Calculated properties

We ran rev-vdW-DF2 on ZrMnCoGe (F-43m, cubic) (+3% biaxial strain in the (001) plane) and found that its lowest Γ-point phonon frequency excluding acoustic modes (imaginary reported as negative) is 165.9 cm⁻¹.
We ran LDA (VWN) on TaMo2Pt (Ama2, orthorhombic) and found that its mean density of states in a window of roughly ±0.2 eV centred on EF is 1.083 states/eV per atom.
When CoIrGe2 (Pmn21, orthorhombic) is calculated with optB88-vdW, the ΔHf is -0.2 eV per atom.
We ran PET-MAD-S 1.6 (machine-learned potential) on Ca2SeS2 (C2/m, monoclinic) and found that its lowest Γ-point phonon frequency excluding acoustic modes (imaginary reported as negative) is -29.34 cm⁻¹.
When TiTaMoAl (Pmmm) is calculated with GGA-PBEsol (remark: doubtful: it relaxed to a cell whose proportions differ from the given one's by over 8%; without LO-TO splitting), the highest optical phonon frequency at Γ is 363 cm⁻¹.
When Zr2PtS3Se3 (P3m1, trigonal) is calculated with HSE06+D3(BJ), the average volume per atom is 21 Å3/atom.
We ran HSE06 hybrid DFT on Mg4ZnO5 (Immm) and found that its calculated electronic band gap is 5.2 eV.
When Au2In (I4/mmm, tetragonal) (on the lattice of Au2Al) is calculated with HSE06 hybrid DFT, the calculated electronic band gap is 0.0 eV.
We ran PET-OMAD-S (machine-learned potential) on HfNbTi2N4 (Cmmm, orthorhombic) and found that its lowest Γ-point phonon frequency excluding acoustic modes (imaginary reported as negative) is -131.0 cm⁻¹.
We ran PET-OMat-S (machine-learned potential) on Hf4GeC2S (P-6m2, hexagonal) and found that its average volume per atom is 15 Å3/atom.
We ran SOGGA on ordered CdSn0.5Si0.5As2 (I-4, tetragonal) and found that its ΔHf is -0.1 eV per atom.
We ran SevenNet-0 (machine-learned potential) on CrAl4 (Im-3m, cubic) and found that its compression modulus is 113 GPa.
When TiNbTa4C6 (C2/m, monoclinic) is calculated with HSE12, the mean density of states in a window of roughly ±0.4 eV centred on EF is 0.234 states/eV per atom and the ω_max(Γ) of the simulation cell is 722.5 cm⁻¹.
When TaVC2 (Pmmn, orthorhombic) is calculated with GAM (remark: doubtful: it includes the strain energy of another functional's geometry), the ΔHf is 0.1 eV per atom.
When ScPSe (I4/mmm, tetragonal) is calculated with GGA-PBEsol (remark: doubtful: the k-mesh, or the interpolation on it, may be too coarse), the mean density of states in a window of roughly ±0.2 eV centred on EF is 0.135 states/eV per atom.
When BaCaLa2Au (P4/mmm, tetragonal) is calculated with PET-OMAD-S (machine-learned potential), the C44 is 8.79 GPa, the Poisson's ratio (Voigt–Reuss–Hill average) is 0.280, the polycrystalline longitudinal elastic wave velocity vl is 3.409 km/s, the shear sound speed (polycrystalline) is 1.886 km/s and the Debye temperature from elastic constants is 182.2 K.
When ScGe2NbO8 (I-4m2, tetragonal) is calculated with r2SCAN meta-GGA, the ρ is 5.079 g/cm^3, the mean NN distance is 1.796 Å, the a-axis length is 6.576 Å, the lattice constant c is 6.217 Å and the average nearest-neighbor distance at the 8-coordinate Sc site is 2.215 Å.
We ran DFT-LDA on Sn2O3 (C2/m) (+2% biaxial strain in the (001) plane) and found that its E(ε) − E(0) is 4.965 meV/atom and its average in-plane stress (σxx + σyy)/2 (tensile > 0) is 2.629 GPa.
When Si4C3Ge (P-43m, cubic) (+1% biaxial strain in the (001) plane, other dimensions held) is calculated with r2SCAN meta-GGA, the mean NN distance is 2.007 Å, the smallest first-neighbour distance of carbon is 1.978 Å and the longest C bond length in the first coordination shell is 1.981 Å.
We ran HSE06 hybrid DFT on ordered Mg0.5Cd0.5GeAs2 (I-4, tetragonal) (-1% uniaxial strain along [100]) and found that its lattice constant c is 11.26 Å, its ρ is 4.843 g/cm^3, its mean NN distance is 2.487 Å, its smallest first-neighbour distance of magnesium is 2.609 Å, its longest Mg bond length in the first coordination shell is 2.610 Å and its average lateral strain is 0.356 %.
We ran PET-OMat-S (machine-learned potential) on Hg2ZnCd3Se6 (P1, triclinic) and found that its ΔHf is -0.5 eV per atom.
When ordered Mg0.25Cd0.25Zn0.5S (Amm2, orthorhombic) is calculated with DFT-LDA, the average volume per atom is 21 Å3/atom.
We ran PET-MAD-S 1.6 (machine-learned potential) on Sn5SiN8 (Pm) and found that its average volume per atom is 15 Å3/atom.
When Ag2GaAlSe4 (I-42m) is calculated with r2SCAN meta-GGA (remark: without LO-TO splitting), the highest optical phonon frequency at Γ is 364 cm⁻¹.